Computed values

[r2SCAN meta-GGA] monoclinic ZrO₂ (space group P2₁/c), N incorporated on the O sublattice, on the O site with 3 Zr neighbours at a mean 2.09 Å, net spin 1 μB at charge +2 and 0 μB at charge +1, in a metastable form at charge +1 (remark: it has rearranged away from the named sites; one charge is never the lowest (negative U); this method missed its lab check): transition level above valence band (+2/+1) = 1.36 eV, transition level below conduction band (+2/+1) = 2.79 eV